compound; system; functional; remark; result
non-crystalline In-Ga oxide of metal composition In:Ga = 2:1; "Ga atom (neighbours O at 1.81, 1.82 and 1.89 Å; H at 1.65 Å; nearest metal In at 3.30 Å; 1.65 Å from the defect) at an O vacancy holding two H (charge 0; as two H on metals; the missing O was bonded to 2 In and 1 Ga; nearest metals Ga at 1.9 Å, In at 2.0 Å, In at 2.1 Å, In at 3.4 Å and In at 3.8 Å)"; r²SCAN; "such values missed their lab check; a learned potential made the glass; the structure isn't a minimum in HSE06; includes a lasting rearrangement of the glass"; "gallium-71 quadrupolar coupling C_Q 14.1 MHz; asymmetry η_Q of the quadrupole coupling tensor 0.64"
(0001)-oriented β-Si3N4 with 6.0 NH2 and 6.0 NH surface species per nm²; band of the antisymmetric C-H stretch of CH2 bonded to two C (one mode per cell) at the reacting site after the step Ru(chd)(CO)3 → Ru(chd)(CO)2* + CO (chd = 1,3-cyclohexadiene), A_cell = 1.5 nm²; rev-vdW-DF2; "such values missed their lab check in r2SCAN+rVV10; the product may have lower forms"; harmonic wavenumber 2924 cm-1
reaction Cu(hfac)(vtms)* → Cu(CF3C(O)CC(CF3)O)(vtms)* + H* on Al-terminated θ-CuAl2(001) precovered with 15.9 Al per nm²; 1.83 nm² cell, hfac: hexafluoroacetylacetonate, vtms: vinyltrimethylsilane, SiC5H12; harmonic transition-state theory on r²SCAN+rVV10//rev-vdW-DF2; "the same calculation in rev-vdW-DF2 missed its lab check on clean surfaces' barriers; the surface itself rearranges; a bond is so stretched that an adsorbate may be little more than its pieces; an adsorbed state may be short-lived; it may split as it lands; the barrier may be far too high, as the path may not begin at the reactant's lowest pose; may be too fast, as any rise to the separated fragments isn't counted"; "log10 of the forward rate coefficient in s⁻¹ at 200 °C -11.6; log10 of the forward rate coefficient in s⁻¹ at 300 °C -7.2; log10 of the forward rate coefficient in s⁻¹ at 400 °C -4.0"
elementary step Rh(acac)3(ads) → Rh(CH3C(O)CHC(CH2)O)(acac)2(ads) + H(ads) on H-precovered Rh(211) (10.1 H/nm²); 1.78 nm² cell, acac: acetylacetonate; rev-vdW-DF2; "this method missed its lab check on clean surfaces' barriers; any barrier to entering the layer is left out"; transition-state energy relative to the gas-phase reactant -1.50 eV
thermal ALD of CoAl on Al/Co-terminated CoAl(110) using Co(acac)3 followed by Al(C2H5)3; doses: 10 Pa for 2 s then 100 Pa for 10 s, with 5 s purges, acac: acetylacetonate; a mean-field microkinetic model on rev-vdW-DF2 (worse than guessing on published processes); "this model missed its lab check; the model has no sink for the precursor's carbon, so any that stays limits growth; no growth of CoAl, with solid Al2O3 favoured; that may be false, as this functional puts deposition too far uphill"; "net Al atom uptake per ALD cycle at 400 °C 0.065 atoms/nm²; net Co atom uptake per ALD cycle at 400 °C 0.00 atoms/nm²"
amorphous SiO2 slab carrying 4.1 F atoms per nm² of surface; etch step (*O)3SiF + HF(g) + H2O(g) → (*O)2SiF2 + *OH + H2O(g) (HF breaking the Si-O back bond, with H2O as the proton's relay), at the Si atom initially bonded to one F (1.56 Å) and three O (1.61, 1.62, 1.64 Å), 1.64 Å bond cleaved, 1.45 nm² surface cell; transition-state theory on rev-vdW-DF2//r²SCAN+rVV10; "r2SCAN+rVV10 missed its lab check on barriers; one patch of a glass that a learned potential made; one site of one small amorphous model; the surface is metastable, as it has a lower form"; "decadic logarithm of the barrier-crossing rate constant in s⁻¹ from the adsorbed state at 25 °C -1.5; decadic logarithm of the barrier-crossing rate constant in s⁻¹ from the adsorbed state at 250 °C 4.0; decadic logarithm of the barrier-crossing rate constant in s⁻¹ from the adsorbed state at 600 °C 6.8"
anatase cell of 16 TiO2 units with 1 Y and 1 V occupying Ti positions; energetically preferred among sampled configurations, mechanically free, P1 structure, axes a ≤ b of the anatase parent cell; PBEsol on r²SCAN+rVV10 geometries; not checked against measurements; "avg. Y Born effective charge (BEC, aa component) 3.85 e; average Born effective charge of Y along the b axis 4.44 e; site-averaged BEC of Y along c 4.30 e; avg. O Born effective charge (BEC, aa component) -3.03 e; average Born effective charge of O along the b axis -3.11 e; site-averaged BEC of O along c -2.76 e"
bare Mo(110) surface; band of the Si-C stretch of CH3 bonded to Si (one mode per cell) at the reacting site before the step Cl* + SiMe3* → SiMe3Cl (earlier: SiMe3Cl dissociates at its bond to Cl), A_cell = 1.1 nm²; r²SCAN+rVV10; such values missed their lab check in r2SCAN+rVV10; harmonic wavenumber 662 cm-1
one CO molecule on free-standing monolayer h-BN with a pyrene-shaped 16-atom pore (four fused rings) whose 10 edge atoms are each terminated by one H; after relaxation the defect differs on its two sides, one called upper; rev-vdW-DF2 on r²SCAN+rVV10 geometries; "r2SCAN+rVV10 missed its lab check on the few such cases measured; partly strain, at r2SCAN+rVV10's lattice constant"; E_b for crossing the sheet from the upper-side physisorption well 0.015 eV
scission of surface-bound Ir(CH2CHCH2)(CO)3 into surface-bound Ir(CH2CHCH2)(CO)2 and CO on Ir(211) predosed with O to 7.7 atoms/nm²; lateral cell area: 1.82 nm²; harmonic transition-state theory on r²SCAN+rVV10//rev-vdW-DF2; "the same calculation in rev-vdW-DF2 missed its lab check on clean surfaces' barriers; an adsorbed state may be short-lived; it may split as it lands; may be too fast, as any rise to the separated fragments isn't counted"; "log10 of the forward rate coefficient in s⁻¹ at 200 °C 13.0; log10 of the forward rate coefficient in s⁻¹ at 300 °C 13.1; log10 of the forward rate coefficient in s⁻¹ at 400 °C 13.1"
gaseous TaCl5(OH2); name: aquapentachlorotantalum; G0W0@ωB97X-D3(BJ)//ωB97X-D3(BJ); not checked against measurements; "binding energy of occupied level 1, counted from the highest, with levels of like energy grouped 10.8 eV; binding energy of occupied level 2, counted from the highest, with levels of like energy grouped 11.5 eV; binding energy of occupied level 3, counted from the highest, with levels of like energy grouped 11.7 eV; binding energy of occupied level 4, counted from the highest, with levels of like energy grouped 12.2 eV; binding energy of occupied level 5, counted from the highest, with levels of like energy grouped 12.8 eV; binding energy of occupied level 6, counted from the highest, with levels of like energy grouped 13.0 eV"
otherwise clean Ge(001)-2×1 under −1.5% in-plane strain; "reaction GeH3* → GeH2* + H* (decomposition of an adsorbed fragment; the group's H moves to a surface Ge atom that is three or more bonds from its site) at the two atoms of one dimer (Ge-GeH3 and Ge-H), lateral cell area of 2.48 nm²"; HSE06-D3(BJ)//r²SCAN+rVV10; "r2SCAN+rVV10 missed its lab check on barriers; a lower path may exist"; "forward reaction barrier, E_a,fwd 1.33 eV; ΔE‡_rev 0.73 eV"